DFT results

| formula | space group | system | method | remark | result |
|---|---|---|---|---|---|
| Pb3Hg2Te5 | R-3m | - | LDA | - | density of states within about 0.2 eV of the Fermi level 0.183 states/eV per atom |
| Fe1 La2 Li1 O6 | R-3 | +1.5% uniaxial strain along [0001], other dimensions held | HISS | not the ground state | mean electron effective mass 1.48 electron masses |